DD-PBE0 on HSE06 geometries run on monoclinic HfO2, W_Hf–O_i, charge +1, spin 1/2, about C1 symmetry, nucleus: O with 3 Hf at 2.03 to 2.17 Å, 2.58 Å from the atom with the most spin (remark: this charge is never the stable one) finished: isotropic ¹⁷O hyperfine constant A_iso = -6.52 MHz, anisotropic part b of the ¹⁷O hyperfine interaction (A∥ = a_iso + 2b) = -4.90 MHz, net unpaired spin inside the atomic Voronoi polyhedron = 0.027 electrons
DD-PBE0 on HSE06 geometries run on monoclinic ZrO2, Mg_Zr–Ta_Zr, charge -2, spin 1/2, about C1 symmetry, nucleus: O with 1 Ta at 2.02 Å and 2 Zr at 2.09 to 2.14 Å, 2.02 Å from the atom with the most spin finished: isotropic ¹⁷O hyperfine constant A_iso = 3.52 MHz, anisotropic part b of the ¹⁷O hyperfine interaction (A∥ = a_iso + 2b) = -2.61 MHz, ¹⁷O quadrupolar coupling constant CQ = -1.54 MHz, net unpaired spin inside the atomic Voronoi polyhedron = 0.031 electrons
r2SCAN on HSE06 geometries run on HfZrO4 (Pc, monoclinic), Co_Hf center, polar orthorhombic phase, Hf and Zr in alternate (001) planes, charge -1, spin 2, about C1 symmetry, nucleus: O with 2 Zr at 2.00 to 2.13 Å and 1 Co at 2.01 Å, 2.01 Å from the atom with the most spin (remark: in a test radical the isotropic part was over 25% off the all-electron value) finished: isotropic ¹⁷O hyperfine constant A_iso = -15.9 MHz, anisotropic part b of the ¹⁷O hyperfine interaction (A∥ = a_iso + 2b) = -5.02 MHz
HSE run on α-Al2O3, La_Al–H_i, charge 0, spin 1/2, about C1 symmetry, nucleus: O with 4 Al at 1.87 to 1.97 Å and 1 H at 2.02 Å, 2.02 Å from the atom with the most spin (remark: this charge is never the stable one) finished: isotropic ¹⁷O hyperfine constant A_iso = -42.9 MHz, anisotropic part b of the ¹⁷O hyperfine interaction (A∥ = a_iso + 2b) = -10.3 MHz, ¹⁷O quadrupolar coupling constant CQ = 2.32 MHz, quadrupolar asymmetry parameter ηQ = 0.55, net unpaired spin inside the atomic Voronoi polyhedron = 0.056 electrons, s contribution to the site's PAW-sphere spin magnetisation = 0.005 electrons